First-principles data

According to r2SCAN+SOC, LiTl2GaF6 (Fm-3m) has a spin-orbit-induced spin splitting in the valence band of 0.00 meV, a linear spin-splitting coefficient for holes of 0.00 eV Å, a conduction-band spin splitting Δc of 0.00 meV and a coefficient α of the linear-in-k spin splitting in the conduction band of 0.00 eV Å.
At the r2SCAN+SOC level, Cs2NaCoH6 (No. 164) shows a spin-orbit-induced spin splitting in the valence band of 0.00 meV, a linear spin-splitting coefficient for holes of 0.00 eV Å, a conduction-band spin splitting Δc of 0.00 meV and a coefficient α of the linear-in-k spin splitting in the conduction band of 0.00 eV Å.
According to r2SCAN+SOC, Na4ScIn3S8 (R-3m) has a spin-orbit-induced spin splitting in the valence band of 0.00 meV, a linear spin-splitting coefficient for holes of 0.00 eV Å, a conduction-band spin splitting Δc of 0.00 meV and a coefficient α of the linear-in-k spin splitting in the conduction band of 0.00 eV Å.
At the r2SCAN+SOC level, NaScP2O7 (sodium scandium pyrophosphate) (No. 14) shows a spin-orbit-induced spin splitting in the valence band of 0.00 meV, a linear spin-splitting coefficient for holes of 0.00 eV Å, a conduction-band spin splitting Δc of 0.00 meV and a coefficient α of the linear-in-k spin splitting in the conduction band of 0.00 eV Å.
According to r2SCAN+SOC, Sr2Mg2Bi3 (No. 12) has a spin-orbit-induced spin splitting in the valence band of 0.00 meV, a linear spin-splitting coefficient for holes of 0.00 eV Å, a conduction-band spin splitting Δc of 0.00 meV and a coefficient α of the linear-in-k spin splitting in the conduction band of 0.00 eV Å.
At the r2SCAN+SOC level, BaYAuSe2S (No. 63) shows a spin-orbit-induced spin splitting in the valence band of 0.00 meV, a linear spin-splitting coefficient for holes of 0.00 eV Å, a conduction-band spin splitting Δc of 0.00 meV and a coefficient α of the linear-in-k spin splitting in the conduction band of 0.00 eV Å.
According to r2SCAN+SOC, C14H11N3O5 (No. 2) has a spin-orbit-induced spin splitting in the valence band of 0.00 meV, a linear spin-splitting coefficient for holes of 0.00 eV Å, a conduction-band spin splitting Δc of 0.00 meV and a coefficient α of the linear-in-k spin splitting in the conduction band of 0.00 eV Å.
According to r2SCAN+SOC, C7H7NO2 (No. 4) has a spin-orbit-induced spin splitting in the valence band of 2 meV and a conduction-band spin splitting Δc of 0.00 meV.
According to r2SCAN+SOC, PbZr(BO3)2 (R-3c) has a spin-orbit-induced spin splitting in the valence band of 0.00 meV, a linear spin-splitting coefficient for holes of 0.00 eV Å, a conduction-band spin splitting Δc of 0.00 meV and a coefficient α of the linear-in-k spin splitting in the conduction band of 0.00 eV Å.
At the r2SCAN+SOC level, chalcopyrite cadmium germanium diarsenide (No. 122) shows a spin-orbit-induced spin splitting in the valence band of 4 meV, a linear spin-splitting coefficient for holes of 0.33 eV Å, a conduction-band spin splitting Δc of 0.00 meV and a coefficient α of the linear-in-k spin splitting in the conduction band of 0.08 eV Å.
At the r2SCAN+SOC level, KY(SO4)2 (potassium yttrium double sulfate) (No. 147) shows a spin-orbit-induced spin splitting in the valence band of 0.00 meV, a linear spin-splitting coefficient for holes of 0.00 eV Å, a conduction-band spin splitting Δc of 0.00 meV and a coefficient α of the linear-in-k spin splitting in the conduction band of 0.00 eV Å.
At the r2SCAN+SOC level, Cd2GeI6 (No. 166) shows a spin-orbit-induced spin splitting in the valence band of 0.00 meV, a linear spin-splitting coefficient for holes of 0.00 eV Å, a conduction-band spin splitting Δc of 0.00 meV and a coefficient α of the linear-in-k spin splitting in the conduction band of 0.00 eV Å.